## monoclinic BLiO₈S₂(001) slab in No. 7, top layer half a plane of O, then half a plane of O and S and, on the other side, top layer half a plane of O, then O, half a plane of O and S
r2SCAN meta-GGA results
mean surface energy: 0.46 J/m²
filled surface states above valence top: 2.07 eV
empty surface states below conduction bottom: 0.40 eV
mean tensile surface stress averaged over directions: -0.4 N/m

## orthorhombic La₂PdPtZn₄(100) slab in No. 38, top layer Zn, then LaPd and, on the other side, top layer Zn, then LaPt
r2SCAN meta-GGA results
mean surface energy: 1.12 J/m²
mean tensile surface stress averaged over directions: 0.9 N/m

## monoclinic ordered Ba₀.₅Sr₀.₅As₃(100) slab in No. 8, top layer half a plane of As, then 2 As and Ba and, on the other side, top layer half a plane of As, then 2 As and Sr
r²SCAN+rVV10 results
mean surface energy: 0.68 J/m²
mean tensile surface stress averaged over directions: 1.3 N/m

## triclinic Bi₇Nb₃O₁₈(010) slab in No. 1, top layer O, then BiO and, on the other side, top layer O, then NbO
r2SCAN meta-GGA results
mean surface energy: 0.63 J/m²
mean tensile surface stress averaged over directions: 0.2 N/m

## tetragonal CuHfNiPt(001) slab in No. 119, top layer HfCu, then NiPt and, on the other side, top layer NiPt, then HfCu
r2SCAN meta-GGA results
mean surface energy: 2.30 J/m²
mean tensile surface stress averaged over directions: 2.6 N/m

## hexagonal DyLiSn(10-11) slab in No. 186, top layer Li, then 2 Sn and LiDy₄ and, on the other side, top layer Sn, then Sn and Li₂Dy₃
r2SCAN meta-GGA results
mean surface energy: 1.12 J/m²
mean tensile surface stress averaged over directions: 0.4 N/m

## trigonal Al₄Ge₆La₃(0001) slab in No. 164, top layer Al, then Ge and La
r2SCAN meta-GGA results
mean surface energy: 0.82 J/m²
mean tensile surface stress averaged over directions: 1.5 N/m

## orthorhombic InNi₂Y₂(001) slab in No. 65, top layer Ni₂In, then 2 Y and, on the other side, top layer 2 Y, then Ni₂In
r2SCAN meta-GGA results
mean surface energy: 1.52 J/m²
mean tensile surface stress averaged over directions: 1.1 N/m

## tetragonal Pt₄Rh(110) slab in No. 87, top layer Rh, then Pt and, on the other side, top layer Pt, then Pt, Pt and Pt
r2SCAN meta-GGA results
mean surface energy: 2.25 J/m²
mean tensile surface stress averaged over directions: 2.9 N/m

## tetragonal Cu₂EuKTe₄(101) slab in No. 99, top layer Te, then KEu and, on the other side, top layer Cu, then Te
r²SCAN+rVV10 results
mean surface energy: 0.48 J/m²
mean tensile surface stress averaged over directions: 0.6 N/m

## tetragonal Ba₂Cl₂Cu₃O₄(103) slab in No. 139, top layer Cu, then O₂Cl and, on the other side, top layer O₂Cl, then Ba
r2SCAN meta-GGA results
mean surface energy: 0.60 J/m²
mean tensile surface stress averaged over directions: 0.1 N/m

## La4Pd3Ga in Pmm2, (011) surface, ending in La over Pd, Pd, La and La and, on the other side, ending in La over Pd and Ga
r2SCAN meta-GGA results
mean surface energy: 1.13 J/m²
mean tensile surface stress averaged over directions: 0.3 N/m

## Cu2HgSnTe2Se2 in C2, (110) surface, ending in half a plane of Se over Hg and, on the other side, ending in half a plane of Se over Cu, Se and Sn
r²SCAN+rVV10 results
mean surface energy: 0.57 J/m²
mean tensile surface stress averaged over directions: 0.2 N/m

## monoclinic AsBiN(001) slab in No. 8, top layer N, then N, Bi and As and, on the other side, top layer Bi, then As
r²SCAN+rVV10 results
mean surface energy: 0.068 J/m²
cleavage energy: 8.5 meV/Å²
mean tensile surface stress averaged over directions: 0.0 N/m

## hexagonal AgSiY(10-10) slab in No. 189, top layer half a plane of Ag, then Si and, on the other side, top layer half a plane of Ag, then AgSiY
r2SCAN meta-GGA results
mean surface energy: 1.52 J/m²
mean tensile surface stress averaged over directions: 0.7 N/m

## hexagonal AlPb₃Zr₅(0001) slab in No. 193, top layer Zr (out of Zr₂Al), then Zr₃Pb₃ and, on the other side, top layer ZrAl (out of Zr₂Al), then Zr₃Pb₃
r2SCAN meta-GGA results
mean surface energy: 1.56 J/m²
mean tensile surface stress averaged over directions: 1.5 N/m

## Ag3BiTe4 in C2/m, (001) surface, ending in half a plane of AgBi over Te
r²SCAN+rVV10 results
mean surface energy: 0.49 J/m²
mean tensile surface stress averaged over directions: 0.0 N/m

## Ba4Mo3O10 in I4/mmm, (103) surface, ending in O over MoO and Ba and, on the other side, ending in O over O, MoO and Ba
r2SCAN meta-GGA results
mean surface energy: 1.36 J/m²
mean tensile surface stress averaged over directions: 0.6 N/m

## rhombohedral MgO₆Rh₂Sn(01-12) slab in No. 146, top layer 2 O, then MgSn and, on the other side, top layer 2 O, then 2 Rh
r2SCAN meta-GGA results
mean surface energy: 1.57 J/m²
mean tensile surface stress averaged over directions: 0.5 N/m

## HgGa4As4Se in R3m, (0001) surface, ending in half a plane of Hg over As and, on the other side, ending in half a plane of Hg over Se
r²SCAN+rVV10 results
mean surface energy: 0.81 J/m²
mean tensile surface stress averaged over directions: 0.9 N/m

## tetragonal GeHg₂P₄Si(110) slab in No. 82, top layer P, then HgGe and, on the other side, top layer P, then HgSi
r2SCAN meta-GGA results
mean surface energy: 0.67 J/m²
empty surface states below conduction bottom: 0.18 eV
mean tensile surface stress averaged over directions: 0.8 N/m

## hexagonal PtSi₃Y₂(10-10) slab in No. 191, top layer PtSi, then 2 Si and, on the other side, top layer 2 Y, then PtSi
r2SCAN meta-GGA results
mean surface energy: 1.89 J/m²
mean tensile surface stress averaged over directions: 0.6 N/m

## tetragonal N₅Zr₈(101) slab in No. 115, top layer 2 Zr, then Zr₂N₂ and, on the other side, top layer Zr₂N, then Zr₂N₂
r2SCAN meta-GGA results
mean surface energy: 2.21 J/m²
mean tensile surface stress averaged over directions: 1.6 N/m

## hexagonal BrCGd₂(10-11) slab in No. 194, top layer Br, then Gd and C and, on the other side, top layer Gd, then C
r2SCAN meta-GGA results
mean surface energy: 1.04 J/m²
mean tensile surface stress averaged over directions: 1.0 N/m